DFT results

Task: estimate the r2SCAN result for AgGa₂NaO₄(100) surface (I-4, No. 82).
Answer: CO adsorption energy at a metal or metalloid cation site -0.87 eV